First-principles data

GGA-PBEsol predicts that NiNbN2 (space group No. 166) has a K_0 of 216 GPa.
r²SCAN predicts that Ba4TiIr2O12 (space group No. 166) has a K_0 of 118 GPa.
r²SCAN predicts that Ni5Si (space group No. 65) has a K_0 of 228 GPa.
r²SCAN gives MgB12H10 (space group No. 74) a K_0 of 18 GPa.
r2SCAN+U gives Fe16Ti7O32 (space group No. 81) a K_0 of 146 GPa.
r2SCAN+U gives NiAl3O4(OH)4 (space group P21) a K_0 of 146 GPa.
GGA-PBEsol gives LiNi2B2 (space group No. 127) a K_0 of 211 GPa.
r2SCAN+rVV10 gives LiAgTe (space group No. 120) (NSP calculation) a K_0 of 40 GPa.